Computed values

Q: What does B2GP-PLYP-D3(BJ)//ωB97X-D3(BJ) give for the gas-phase dissociative ionization e⁻ + nPrNH2 → C2H5 + CH2NH2⁺ + 2 e⁻ (parent molecule: propylamine) (remark: this method's mean absolute error is over its lab check's limit)?
A: The thermodynamic energy threshold E_thr at 0 K is 9.56 eV.